formula & symmetry & system & method & remark & result \\
\hline
amorphous SiO2 slab bearing 4.1 OH per square nanometer of surface & - & band of the Si-H stretch of SiH bonded to two Cl and O (one mode per cell) at the reacting site after the step O-H* + SiHCl3 → O-SiHCl2* + HCl, 1.5 nm² cell & rev-vdW-DF2 & such values missed their lab check in r2SCAN+rVV10; one small patch, and a learned potential made the glass; the product may have lower forms & harmonic wavenumber 2254 cm-1 \\
clean, 2×1-reconstructed (001) face of silicon & - & band of the symmetric Si-Cl stretch of Cl bonded to Si (one mode per cell) at the reacting site after the step SiH2Cl2(g) → SiHCl2* + H* (at neighbouring atoms of two dimers in one row (bare Ge and bare Ge)), 2.4 nm² cell & DFT-PBEsol & the product may have lower forms & harmonic wavenumber 505 cm-1 \\
β-Si3N4(0001) covered with NH2 (6.0 nm⁻²) and NH (6.0 nm⁻²) & - & band of the antisymmetric N-H stretch of weakly hydrogen-bonded NH2 bonded to Si (2 modes per cell) at the reacting site before the step N-H* + SiMe3Cl → N-SiMe2Cl* + CH4, 1.5 nm² cell & rev-vdW-DF2 & such values missed their lab check in r2SCAN+rVV10 & harmonic wavenumber (intensity-weighted mean) 3491 cm-1 \\
indium(III) phosphide & - & O_P–Cd_In center, charge 0, C3v symmetry, local vibrational mode: the highest of 2, 2-fold degenerate & HSE06 at r2SCAN's lattice & the structure may be metastable in r2SCAN & harmonic wavenumber (64-site cell, one k-point) 400 cm-1 \\
hydroxylated wurtzite ZnO(10-10) surface with 3.0 terminal OH, 3.0 bridging OH and 3.0 adsorbed H2O per nm² & - & band of the wag of OH2 bonded to Zn (mixed with the rock of OH2 bonded to Zn; 4 modes per cell), 1.3 nm² cell & rev-vdW-DF2 & such values missed their lab check in r2SCAN+rVV10 & harmonic wavenumber (intensity-weighted mean) 1043 cm-1 \\
hydroxylated (-111) surface of monoclinic HfO2 with 2.3 terminal OH/nm² and 2.3 bridging OH/nm² & - & band of the antisymmetric Hf-O stretch of OH bonded to two Hf (mixed with the skeletal bend at Hf bonded to seven O; one mode per cell) at the reacting site after the step O-H* + HfI4 → O-HfI3* + HI, 1.3 nm² cell & DFT-PBEsol & such values missed their lab check in r2SCAN+rVV10; the product may have lower forms; less sure, as it couples to atoms that were held & harmonic wavenumber 461 cm-1 \\
bare Cu(111) & - & band of the N-C stretch of C bonded to two C and N (mixed with the skeletal bend at C bonded to two C and N; C-C stretch of CH bonded to two C; one mode per cell) at the reacting site after the step aniline → NHPh* + H* (aniline dissociates at a bond to H), 0.9 nm² cell & rev-vdW-DF2 & such values missed their lab check in r2SCAN+rVV10; the product may have lower forms & harmonic wavenumber 1207 cm-1 \\
4H-SiC & P63mc & B on Si's site next to interstitial F, 4H polytype, charge 0, Cs symmetry, local vibrational mode: the 3rd highest of 4, in a phonon gap & HSE06 at r2SCAN's lattice & its lab check passed, but had no case like this; the structure may be metastable in r2SCAN & harmonic wavenumber 732 cm-1 \\
hydroxylated α-Al2O3(0001) surface with 5.1 terminal and 5.1 bridging OH groups per nm² & - & band of the bend of OH bonded to Al (mixed with the antisymmetric Al-O stretch of OH bonded to three Al; bend of OH bonded to three Al; 7 modes per cell), 1.4 nm² cell & r2SCAN+rVV10 & such values missed their lab check in r2SCAN+rVV10 & harmonic wavenumber (intensity-weighted mean) 665 cm-1 \\
indium gallium zinc oxide & P2/m, #10 & Si_Ga–N_O center, Ga and Zn ordered in rows, charge +2, C1 symmetry, local vibrational mode: the 3rd highest of 3 & HSE06 at r2SCAN's lattice & its lab check passed, but had no case like this & harmonic wavenumber 834 cm-1 \\
gaseous SeHBr & - & name: bromohydridoselenium & ωB97X-D3(BJ) & - & harmonic wavenumber (mode 1 of 3 in ascending order) 330 cm-1; harmonic wavenumber (mode 2 of 3 in ascending order) 789 cm-1; harmonic wavenumber (mode 3 of 3 in ascending order) 2483 cm-1 \\
bare AlN(10-10) & - & band of the rock of CH3 bonded to N (the 2nd highest in wavenumber of 4 such; one mode per cell) at the reacting site after the step SiMe3(NMe2) → SiMe3* + NMe2*, 0.9 nm² cell & DFT-PBEsol & the product may have lower forms & harmonic wavenumber 1101 cm-1 \\